Q: What does DFT (LDA) give for Ca₂Zn₂OSe₂F₂ [I4/mmm, tetragonal] (remark: doubtful)?
A: The directionally averaged hole effective mass (harmonic mean) is 1.028 m₀.

Task: estimate the EV93 result for Cs₂MgI₃Cl [Immm, orthorhombic] (remark: doubtful).
Answer: directionally averaged hole effective mass (harmonic mean) 4.830 m₀

Q: What does WC give for TlInCl₃ [R3, rhombohedral]?
A: The directionally averaged hole effective mass (harmonic mean) is 1.087 m₀.

Task: estimate the LDA+U result for AuCuAl₂O₄ [P-6m2, hexagonal].
Answer: directionally averaged hole effective mass (harmonic mean) 0.405 m₀